Task: estimate the r2SCAN+rVV10 result for La6MnTe2 (P-62m).
Answer: elastic constant (C11) 69.4 GPa, elastic constant (C12) 33.9 GPa, elastic constant (C13) 29.6 GPa, elastic constant (C33) 52.7 GPa and elastic constant (C44) 30.2 GPa

Task: estimate the r²SCAN result for Nb2Ru5GaSi2 (P4/mbm).
Answer: field gradient Vzz (Nb) 8.63 ×10²¹ V/m², field gradient's asymmetry (Nb) 0.49, quadrupole coupling size (Nb) 66.7 MHz, highest NQR line (Nb) 10.9 MHz, field gradient Vzz (Ga) 2.85 ×10²¹ V/m² and field gradient's asymmetry (Ga) 0.00

Task: estimate the r²SCAN result for IrPtZn4Ge2 (P-6m2).
Answer: interband ε2 (3 eV) 14 and interband ε2 (5 eV) 10

Q: What does r²SCAN give for the 99Ru Mössbauer spectrum of RuZn13 (C2/m)?
A: The isomer shift against Ru metal (Ru) is -0.52 mm/s, the quadrupole coupling (Ru) is -0.12 mm/s, the field gradient Vzz (Ru) is -1.60 ×10²¹ V/m² and the field gradient's asymmetry (Ru) is 0.69.

Q: What does r²SCAN give for Mg2Au4Ga (C2/m)?
A: The energy of formation is -0.34 eV/atom.

Task: estimate the r²SCAN result for CuO (C2/m).
Answer: log moment slope with log volume 0.19 and hydrostatic bulk modulus 134 GPa

Q: What does r²SCAN give for SrAg6Sb2 (P4/mmm)?
A: The interband ε2 (0.5 eV) is 17, the interband ε2 (0.75 eV) is 17, the interband ε2 (1 eV) is 23, the interband ε2 (1.25 eV) is 24, the interband ε2 (1.5 eV) is 16 and the interband ε2 (2 eV) is 7.7.

Task: estimate the r2SCAN+rVV10 result for Na3LiTh2Se6 (C2/m).
Answer: electron mass (along [101]) 0.68 m_e, electron mass (along b) 0.77 m_e and electron mass (along [10−1]) 1.4 m_e

Q: What does r2SCAN+rVV10 give for C10H16N2O4 (P21)?
A: The electrons per atom (filled shells, C 2p) is 2.9, the band centre from the valence band top (filled shells, C 2p) is -4.35 eV, the electrons per atom (filled shells, H 1s) is 0.6, the band centre from the valence band top (filled shells, H 1s) is -5.29 eV, the electrons per atom (filled shells, O 2p) is 4.6 and the band centre from the valence band top (filled shells, O 2p) is -3.28 eV.

Q: What does r²SCAN give for V3W13 (Amm2)?
A: The mean Bader basin volume (V) is 10.5 Å³ and the mean Bader basin volume (W) is 16.5 Å³.

Q: What does r²SCAN give for Tb3CuSiSe7 (P63)?
A: The distance to the next valence band is 0.00 eV.

Task: estimate the r2SCAN+rVV10 shifted to the HSE06 gap result for C12H20MgN2 (P-1).
Answer: refractive index at 589 nm (at 37° from b) 1.61, refractive index at 589 nm (at 51° from a) 1.80 and refractive index at 589 nm (at 31° from c) 1.95